Simulation summary

formula	space group	system	method	remark	result
diamond-cubic Ge	Fd-3m	Cu on Ge's site	r2SCAN	the spin is unsure	unpaired electrons (charge -1) 0.0; unpaired electrons (charge -2) 1; unpaired electrons (charge -3) 0.0; local moment on the Cu atom (charge -2, in its PAW sphere) 0.12 μB
h-boron nitride	P63/mmc, no. 194	Y(B)	r2SCAN+rVV10	-	unpaired electrons (charge +1) 1; unpaired electrons (charge 0) 0.0; unpaired electrons (charge -1) 1; local moment on the Y atom (charge -1, in its PAW sphere) 0.23 μB
indium monoantimonide	-	Ta(i)	r2SCAN+rVV10	the spin is unsure; a lower state may be missing	unpaired electrons (charge +2) 3; local moment on the Ta atom (charge +2, in its PAW sphere) 1.67 μB
YAl3N4	Cm	Ta on Y's site, an ordered alloy	r2SCAN	the spin is unsure	unpaired electrons (charge +2) 0.0; unpaired electrons (charge +1) 1; unpaired electrons (charge 0) 0.0
beta-trisilicon tetranitride	P63/m, no. 176	La(Si)	r2SCAN	the spin is unsure	unpaired electrons (charge 0) 1; unpaired electrons (charge -1) 0.0; local moment on the La atom (charge 0, in its PAW sphere) 0.00 μB
aluminium nitride	-	Sc(Al)	r2SCAN	-	unpaired electrons (charge +1) 1; unpaired electrons (charge 0) 0.0
α-Al2O3	R-3c	Sc on Al's site	r2SCAN	-	unpaired electrons (charge 0) 0.0; unpaired electrons (charge -1) 1; local moment on the Sc atom (charge -1, in its PAW sphere) 0.71 μB
rhombohedral IGZO	R3m, no. 160	Pt(Zn)	r2SCAN	the spin is unsure	unpaired electrons (charge +3) 1; unpaired electrons (charge +2) 2; unpaired electrons (charge +1) 1; unpaired electrons (charge 0) 0.0; local moment on the Pt atom (charge +3, in its PAW sphere) 0.43 μB; local moment on the Pt atom (charge +2, in its PAW sphere) 0.99 μB